DFT results

Calculations on gaseous [Ti(SMe)4]2 with PBE0-D3(BJ) yield a molecular dipole moment of 3.54 D, an E(HOMO) of -6.36 eV, a calculated E_LUMO − E_HOMO of 3.72 eV, a zero-point energy (ZPE) of 830.4 kJ/mol, an absolute entropy at 298 K (standard state) of 852 J/(mol K) and a strongest IR band position (harmonic) of 412 cm-1.

With DD-PBE0, we obtain for O-site vacancy in amorphous quaternary In–Ga–Zn–O, In:Ga:Zn = 10:1:1 (177-atom cell, configuration 6, Fermi energy at the conduction band edge, ½O2 reference) (remark: a learned potential made the glass; not checked against measurements; corrected for the glass's own relaxation) a combined formation (lowest) and long-range migration energy, E_f + E_b, in the +2 charge state of 2.66 eV.

Calculations on a Zn atom (bonded to 6 O; to 4 O without the defect; 2.45 Å from the defect) at interstitial H (charge +1; as a hydroxyl; nearest metals Zn at 2.5 Å, Zn at 2.5 Å, In at 2.6 Å, In at 2.8 Å and In at 3.1 Å) in amorphous form of InGaZnO4 with LAK on r²SCAN geometries (remark: such values missed their lab check; a learned potential made the glass; includes a lasting rearrangement of the glass) yield a ⁶⁷Zn quadrupole coupling constant (C_Q) of -21.3 MHz.

Calculations on gas-phase negative ion formation via e⁻ + MnO3Cl → MnO2Cl⁻ + O with B2GP-PLYP-D3(BJ)//ωB97X-D3(BJ) (remark: not checked against measurements; the double hybrid and the other functionals disagree; a ground state's spin is unsure; spin-contaminated) yield a thermodynamic energy threshold E_thr at 0 K of 4.55 eV.

With B3LYP-D4/C-PCM with no outer waters, we obtain for [Fe(H2PO2)(H2O)5]²⁺ dissolved in water (octahedral, sextet, ligand bound by 1 O; ligand, in any protonation state: hypophosphite) an O-H bond distance (most positive H) of 0.973 Å, a zero-point vibrational energy of 401.5 kJ/mol and a Fe coordination number of 6.

With PBE0-D3(BJ), we obtain for the gas-phase reaction SiH3(NSi2H6) → SiH2 + disilazane (NSi2H6: disilylamido) a size of the imaginary frequency along the reaction coordinate at the transition state of 1524 cm-1, a Si···H separation in the TS structure for the bond undergoing scission of 1.606 Å, a Si···N separation in the TS structure for the bond undergoing scission of 1.953 Å and a length of the incipient N-H bond at the first-order saddle point of 1.346 Å.

Calculations on the reaction Si-O + H2S → Si-SH + H-O of one molecule with one Si-O bond in methylated silica glass (SiCOH) with three Si atoms for every two methyl groups (simulation cell Si27C18O45H54) (at one 1.64 Å bond picked for a low product, with the attacked Si bonded to 3 O and 1 C, and the leaving O to 2 Si at an angle of 134° to the bond, in the product) with r²SCAN+rVV10 (remark: the glass is a bond-switching model) yield a Bader atomic charge Q of the attacked silicon centre of 3.02 e, a leaving O Bader charge of -1.47 e, a q_Bader(S of the molecule) of -0.70 e and a transferred-H Bader charge of 0.64 e.

Calculations on a C atom (in C9H17N2O3Zr; bonded to H, O and 2 C; one of 2 alike) of the adsorbed product of the step O-Zr(C5H5)(NMe2)2* + O3 → O-Zr(NMe2)2(C5H5O3)* (earlier: ZrCp(NMe2)3 binds at O-H and loses NMe2 as HNMe2) on hydroxylated monoclinic ZrO2(-111) surface (4.5 bridging OH/nm²) (surface coverage 0.75 nm⁻²) with r²SCAN ΔSCF on r²SCAN+rVV10 geometries (remark: not checked against measurements; the product may have lower forms) yield a core-level C 1s binding-energy shift (relative to C bonded to H, 2 C and Zr in gaseous ZrCp(NMe2)3) of 1.22 eV, an initial-state part of the C 1s shift (relative to C bonded to H, 2 C and Zr in gaseous ZrCp(NMe2)3) of 1.69 eV and a final-state (screening) part of the C 1s shift (relative to C bonded to H, 2 C and Zr in gaseous ZrCp(NMe2)3) of -0.47 eV.

Calculations on an O atom (neighbours Ga at 1.94 Å (which has 5 O), Ga at 1.97 Å (4 O), Ga at 2.03 Å (6 O), Ga at 2.06 Å (5 O)) in amorphous form of Ga2O3 (pristine structure from quench run 2, 1 eV line broadening, absolute energy scale set by the measured peak of ZnO) with r²SCAN with a full core hole (remark: not checked against measurements; a learned potential made the glass) yield a σ_peak (O K-edge absorption, 1st of 2 peaks) of 1.51 Mb and a σ_abs at O K-edge peak 2 of 2 of 0.78 Mb.

With rev-vdW-DF2, we obtain for one gallium atom incorporated on the molybdenum sublattice of Mo3Si at 0.6 Å below the silicon-terminated (110) face a h_Ga above the clean-surface top atomic plane of -0.46 Å, a Ga offset from the lattice site of 0.22 Å, a minimum Ga–Si interatomic distance of 2.61 Å, a minimum Ga–Mo interatomic distance of 2.69 Å, a QTAIM charge of Ga of 0.20 e and a maximum displacement of the host atoms of 0.10 Å.

With rev-vdW-DF2//r²SCAN+rVV10, we obtain for the reaction O-H* + Ru(dmpd)2 → O-Ru(dmpd)* + Hdmpd (Ru(dmpd)2 = bis(2,4-dimethylpentadienyl)ruthenium) on β-phase Si3N4(0001) covered by 6.0 OH and 6.0 NH per nm² (surface cell area 1.50 nm²) (remark: r2SCAN+rVV10 missed its lab check on barriers; a lower path may exist; the saddle may be that of another motion; the slab has a lower form) an activation barrier from the adsorbed state of 0.98 eV and a transition-state energy relative to the separated reactants of 0.21 eV.

With HSE06, we obtain for B_C-B_Si in 3C-carborundum (ground-state configuration in each charge state) (remark: not checked against measurements) a lowest principal elastic dipole moment at charge 0 (positive sign: defect expands the lattice) of -0.2 eV, a middle principal value of the elastic dipole tensor P_ij at q = 0 (positive = expands the crystal) of 0.1 eV and a largest principal value of the elastic dipole tensor in charge state 0 (positive for lattice expansion) of 0.1 eV.